Calculated properties

Ag4GaInLa2 in R-3m, #166 by PBE => formation energy from the elements -0.33 eV per atom
CCr2GaPr in Cmcm, #63 by PBE => formation energy from the elements -0.07 eV per atom
F6MgPb2 in P-3m1, #164 by PBE => formation energy from the elements -2.66 eV per atom
GePdPtSi in Pm, #6 by PBE => formation energy from the elements -0.51 eV per atom
AlB2N3 in R32, #155 by r²SCAN+rVV10 => formation energy from the elements -0.93 eV per atom
CuGaS2 in Pmn21 by PET-MAD-S 1.6 (machine-learned potential) => formation energy from the elements -0.65 eV per atom
PdSi in P213 by vdW-DF-C09 => formation energy from the elements -0.43 eV per atom; vs measured: PdSi (Pnma): formation enthalpy = -57.7 kJ/mol, or -0.299 eV/atom (298 K)
MgO2Zn in Ima2, #46 by PBEsol => formation energy from the elements -2.06 eV per atom
Al2Ga3InSb6 in Cm, #8 by PBE => formation energy from the elements -0.15 eV per atom
BaSrPCl in P4/mmm by PBEsol => formation energy from the elements -1.65 eV per atom
N5Ti4Zr in I4/m, #87 by r2SCAN => formation energy from the elements -1.94 eV per atom
C2GeSnTi2 in P3m1, #156 by LDA => formation energy from the elements 0.22 eV per atom
A15 SbV3 by PBEsol (remark: doubtful: it includes the strain energy of another functional's geometry) => formation energy from the elements -0.27 eV per atom
Bi2LiNaO6 in R3, #146 by PBE (remark: doubtful: it includes the strain energy of another functional's geometry) => formation energy from the elements -1.14 eV per atom
La2ScAlO6 in P4/mbm by LAK (remark: doubtful: it includes the strain energy of another functional's geometry) => formation energy from the elements -3.73 eV per atom
TaCo7 in P4/mmm by PET-OMat-S (machine-learned potential) => formation energy from the elements -0.06 eV per atom
Cu6SeTe5 in Cm, #8 by PBEsol => formation energy from the elements -0.01 eV per atom
Ge2Pt7Si2 in P3m1, #156 by SevenNet-l3i5 (machine-learned potential) => formation energy from the elements -0.44 eV per atom
BaO6PbZr2 in Pmm2, #25 by r²SCAN+rVV10 => formation energy from the elements -3.21 eV per atom
HfO4Zr in Pnc2, #30 by PBE => formation energy from the elements -3.50 eV per atom
F6K2MoNa in Fm-3m, #225 by PW91 (remark: doubtful: it includes the strain energy of another functional's geometry) => formation energy from the elements -2.82 eV per atom
Al3As3GaP in R3m, #160 by LDA => formation energy from the elements -0.48 eV per atom
CGeSnV in P3m1, #156 by AM05 (remark: not the ground state) => formation energy from the elements 0.72 eV per atom
AlCu2GaO4 in P-3m1, #164 by r2SCAN (remark: doubtful: it includes the strain energy of another functional's geometry) => formation energy from the elements -1.92 eV per atom
NaNbO2 in P-3m1, #164 by PBE => formation energy from the elements -1.68 eV per atom
LiNaS2Zn in I-4m2, #119 by PET-OMat-S (machine-learned potential) => formation energy from the elements -1.03 eV per atom
AlB6N7 in Fmm2, #42 by PBE+D3(BJ) => formation energy from the elements -1.15 eV per atom
HgMg in R-3m, #166 by r²SCAN+rVV10 (remark: doubtful: it includes the strain energy of another functional's geometry) => formation energy from the elements -0.17 eV per atom; vs measured: HgMg (Pm-3m): formation enthalpy = -56.3 kJ/mol (298 K, Knudsen effusion mass spectrometry)
rutile-type silica by PBEsol => formation energy from the elements -2.78 eV per atom; vs measured: formation enthalpy = -874.4 kJ/mol, or -3.0207 eV/atom (stishovite, 298 K)
delafossite CuAlO2 in R-3m by r²SCAN+rVV10 => formation energy from the elements -2.38 eV per atom
NbS6SnTi in P3m1, #156 by PBE+D3(BJ) => formation energy from the elements -0.99 eV per atom
Li2Cr3TeO8 in R-3m by PBEsol => formation energy from the elements -1.85 eV per atom